{"compound": "orthorhombic Ta₄W₃Ru", "space_group": "Pmmm, No. 47", "method": "the Boltzmann equation for a metal (on r2SCAN's electron-phonon coupling, with PBEsol's spin-orbit correction)", "electronic mean free path ℓ at T = 300 K from r²SCAN, with any spin–orbit coupling correction included [nm]": 17.1, "phonon-limited electrical resistivity at 300 K (r2SCAN, including any spin-orbit correction) [uOhm cm]": 7.94, "r2SCAN resistivity of a square wire of width 8 nm at 300 K, including any spin-orbit correction [uOhm cm]": 20.2, "r2SCAN Drude scattering time τ of electrons at 300 K, including any SOC correction [fs]": 21.0, "ratio of the largest to the smallest principal resistivity": 1.29, "electron-phonon resistivity at 300 K along the direction of highest conductivity [uOhm cm]": 6.96}
{"compound": "orthorhombic ScZrGe₄", "space_group": "Amm2, No. 38", "method": "phonons alone in r2SCAN, at 300 K", "electronic mean free path ℓ at T = 300 K from r²SCAN, with any spin–orbit coupling correction included [nm]": 10.0, "phonon-limited electrical resistivity at 300 K (r2SCAN, including any spin-orbit correction) [uOhm cm]": 20.58}
{"compound": "cubic Nb₃Sb", "space_group": "Pm-3n, No. 223", "method": "the Boltzmann equation for a metal (on r2SCAN's electron-phonon coupling, with PBEsol's spin-orbit correction)", "electronic mean free path ℓ at T = 300 K from r²SCAN, with any spin–orbit coupling correction included [nm]": 5.0, "phonon-limited electrical resistivity at 300 K (r2SCAN, including any spin-orbit correction) [uOhm cm]": 74.01, "r2SCAN resistivity of a square wire of width 8 nm at 300 K, including any spin-orbit correction [uOhm cm]": 103.7, "τ_Drude(300 K) [fs]": 12.67, "resistivity along the most resistive direction divided by that along the least resistive (r²SCAN, any spin-orbit correction included)": 1.00, "electrical resistivity due to phonon scattering at 300 K in the direction of highest conductivity (r²SCAN plus any spin-orbit coupling correction) [uOhm cm]": 74.01}
{"compound": "orthorhombic Nb₂Cu", "space_group": "Fmmm, No. 69", "method": "phonons alone in r2SCAN, at 300 K", "electronic mean free path ℓ at T = 300 K from r²SCAN, with any spin–orbit coupling correction included [nm]": 5.5, "phonon-limited electrical resistivity at 300 K (r2SCAN, including any spin-orbit correction) [uOhm cm]": 19.01}
{"compound": "YZrPt6", "space_group": "P4/mmm", "method": "the Boltzmann equation for a metal (on r2SCAN's electron-phonon coupling, with PBEsol's spin-orbit correction)", "electronic mean free path ℓ at T = 300 K from r²SCAN, with any spin–orbit coupling correction included [nm]": 16.5, "phonon-limited electrical resistivity at 300 K (r2SCAN, including any spin-orbit correction) [uOhm cm]": 17.07, "r2SCAN resistivity of a square wire of width 8 nm at 300 K, including any spin-orbit correction [uOhm cm]": 32.4, "r2SCAN Drude scattering time τ of electrons at 300 K, including any SOC correction [fs]": 23.3, "resistivity along the most resistive direction divided by that along the least resistive (r²SCAN, any spin-orbit correction included)": 1.13, "electrical resistivity due to phonon scattering at 300 K in the direction of highest conductivity (r²SCAN plus any spin-orbit coupling correction) [uOhm cm]": 16.43}
{"compound": "Zr2ZnAs", "space_group": "P21/m", "method": "phonons alone in r2SCAN, at 300 K", "electronic mean free path ℓ at T = 300 K from r²SCAN, with any spin–orbit coupling correction included [nm]": 7.0, "phonon-limited electrical resistivity at 300 K (r2SCAN, including any spin-orbit correction) [uOhm cm]": 27.06}
{"compound": "orthorhombic TaPd₂", "space_group": "Immm, No. 71", "method": "the Boltzmann equation for a metal (on r2SCAN's electron-phonon coupling, with PBEsol's spin-orbit correction)", "electronic mean free path ℓ at T = 300 K from r²SCAN, with any spin–orbit coupling correction included [nm]": 7.8, "phonon-limited electrical resistivity at 300 K (r2SCAN, including any spin-orbit correction) [uOhm cm]": 16.35, "r2SCAN resistivity of a square wire of width 8 nm at 300 K, including any spin-orbit correction [uOhm cm]": 22.9, "r2SCAN Drude scattering time τ of electrons at 300 K, including any SOC correction [fs]": 10.1, "ratio of the largest to the smallest principal resistivity": 2.66, "electron-phonon resistivity at 300 K along the direction of highest conductivity [uOhm cm]": 12.38}
{"compound": "tetragonal Nd₄ZnSe₃", "space_group": "I4/mmm, No. 139", "method": "phonons alone in r2SCAN, at 300 K", "electronic mean free path ℓ at T = 300 K from r²SCAN, with any spin–orbit coupling correction included [nm]": 8.7, "resistivity due to electron-phonon scattering at 300 K [uOhm cm]": 49.42}
{"compound": "orthorhombic Sc₅AsSe₄", "space_group": "Immm, No. 71", "method": "phonons alone in r2SCAN, at 300 K", "electronic mean free path ℓ at T = 300 K from r²SCAN, with any spin–orbit coupling correction included [nm]": 3.2, "resistivity due to electron-phonon scattering at 300 K [uOhm cm]": 37.46}
{"compound": "CrB-type strontium monogermanide", "method": "phonons alone in r2SCAN, at 300 K", "electronic mean free path ℓ at T = 300 K from r²SCAN, with any spin–orbit coupling correction included [nm]": 11.7, "resistivity due to electron-phonon scattering at 300 K [uOhm cm]": 36.47}
{"compound": "hexagonal V₂CuC", "space_group": "P6₃/mmc, No. 194", "method": "phonons alone in r2SCAN, at 300 K", "electronic mean free path ℓ at T = 300 K from r²SCAN, with any spin–orbit coupling correction included [nm]": 2.7, "resistivity due to electron-phonon scattering at 300 K [uOhm cm]": 38.60}
{"compound": "rhombohedral Mg₂Ni₃P", "space_group": "R-3m, No. 166", "method": "phonons alone in r2SCAN, at 300 K", "electronic mean free path ℓ at T = 300 K from r²SCAN, with any spin–orbit coupling correction included [nm]": 7.3, "phonon-limited electrical resistivity at 300 K (r2SCAN, including any spin-orbit correction) [uOhm cm]": 16.08}
{"compound": "monoclinic Sr₂Al₂Si₃", "space_group": "C2/m, No. 12", "method": "phonons alone in r2SCAN, at 300 K", "electronic mean free path ℓ at T = 300 K from r²SCAN, with any spin–orbit coupling correction included [nm]": 4.8, "resistivity due to electron-phonon scattering at 300 K [uOhm cm]": 92.77}
{"compound": "monoclinic YZr₅N₄", "space_group": "C2/m, No. 12", "method": "phonons alone in r2SCAN, at 300 K", "electronic mean free path ℓ at T = 300 K from r²SCAN, with any spin–orbit coupling correction included [nm]": 4.3, "phonon-limited electrical resistivity at 300 K (r2SCAN, including any spin-orbit correction) [uOhm cm]": 52.01}
{"compound": "cubic ScHfRh₂", "space_group": "Fm-3m, No. 225", "method": "the Boltzmann equation for a metal (on r2SCAN's electron-phonon coupling, with PBEsol's spin-orbit correction)", "electronic mean free path ℓ at T = 300 K from r²SCAN, with any spin–orbit coupling correction included [nm]": 5.9, "resistivity due to electron-phonon scattering at 300 K [uOhm cm]": 17.71, "r2SCAN resistivity of a square wire of width 8 nm at 300 K, including any spin-orbit correction [uOhm cm]": 24.2, "r2SCAN Drude scattering time τ of electrons at 300 K, including any SOC correction [fs]": 8.3, "resistivity along the most resistive direction divided by that along the least resistive (r²SCAN, any spin-orbit correction included)": 1.00, "electrical resistivity due to phonon scattering at 300 K in the direction of highest conductivity (r²SCAN plus any spin-orbit coupling correction) [uOhm cm]": 17.71}
{"compound": "hexagonal Ba₃Ir", "space_group": "P6₃/mcm, No. 193", "method": "the Boltzmann equation for a metal (on r2SCAN's electron-phonon coupling, with PBEsol's spin-orbit correction)", "electronic mean free path ℓ at T = 300 K from r²SCAN, with any spin–orbit coupling correction included [nm]": 7.6, "phonon-limited electrical resistivity at 300 K (r2SCAN, including any spin-orbit correction) [uOhm cm]": 46.75, "r2SCAN resistivity of a square wire of width 8 nm at 300 K, including any spin-orbit correction [uOhm cm]": 67.3, "r2SCAN Drude scattering time τ of electrons at 300 K, including any SOC correction [fs]": 18.7, "ratio of the largest to the smallest principal resistivity": 1.13, "electron-phonon resistivity at 300 K along the direction of highest conductivity [uOhm cm]": 43.09}